{"formula": "tetragonal Nb5Ba2O9", "sg": "P4/mmm", "case": "C dopant on an O site (site 1 of 4), 1 of 18 replaced", "xc": "PBEsol", "density of states within about 0.4 eV of the Fermi level [states/eV per atom]": 0.288}
{"formula": "Hf2ZrSnSe8", "sg": "P2/m", "xc": "rVV10", "density of states within about 0.4 eV of the Fermi level [states/eV per atom]": 0.228}
{"formula": "Co6NiCu3", "sg": "P3m1", "case": "Mn substituting for Cu (site 2 of 3), 16.7% Mn", "xc": "HSE06", "density of states within about 0.4 eV of the Fermi level [states/eV per atom]": 0.332, "spin polarisation near the Fermi level [%]": -30.04, "net spin moment of the cell [μB]": 29.19, "largest spin moment on one atom [μB]": 3.906}
{"formula": "MgZnGa6", "sg": "P4/mmm", "case": "neutral Mg vacancy, 32-atom cell", "xc": "AM05", "density of states within about 0.4 eV of the Fermi level [states/eV per atom]": 0.364}
{"formula": "monoclinic Al7Ag5Y", "sg": "C2", "case": "neutral antisite Al on the Ag sublattice (next to 4 Ag and 6 Al), 26-atom supercell", "xc": "LDA", "density of states within about 0.4 eV of the Fermi level [states/eV per atom]": 0.280}
{"formula": "cubic Al6ScZr", "sg": "Fm-3m", "xc": "r2SCAN+rVV10", "density of states within about 0.4 eV of the Fermi level [states/eV per atom]": 0.319}
{"formula": "monoclinic Ir2Ca3Si4", "sg": "C2/m", "case": "neutral Ir interstitial, 27-atom supercell", "xc": "HISS", "density of states within about 0.4 eV of the Fermi level [states/eV per atom]": 0.263}
{"formula": "TaPd7", "sg": "C2/m", "case": "Ag substituting for Pd (next to 8 Pd and 4 Ta), 1 in 28", "xc": "r2SCAN", "density of states within about 0.4 eV of the Fermi level [states/eV per atom]": 0.487}
{"formula": "tetragonal CuAg2Mg", "sg": "I-4m2", "case": "neutral missing Mg atom, 36-atom supercell", "xc": "OFR2", "density of states within about 0.4 eV of the Fermi level [states/eV per atom]": 0.303}
{"formula": "Rh7Sn", "sg": "Fm-3m", "case": "Sb substituting for Sn, 1 in 4", "xc": "BEEF-vdW", "density of states within about 0.4 eV of the Fermi level [states/eV per atom]": 1.138}
{"formula": "hexagonal In2PdHf6", "sg": "P-62m", "case": "Sn dopant on an In site, 1 of 6 replaced", "xc": "BEEF-vdW", "density of states within about 0.4 eV of the Fermi level [states/eV per atom]": 0.924}
{"formula": "trigonal Mn2YO6", "sg": "P-31m", "case": "Cd dopant on a Mn site, 1 of 6 replaced", "xc": "PBEsol", "density of states within about 0.4 eV of the Fermi level [states/eV per atom]": 0.500, "spin polarisation near the Fermi level [%]": 95.78, "net spin moment of the cell [μB]": 10, "largest spin moment on one atom [μB]": 1.978}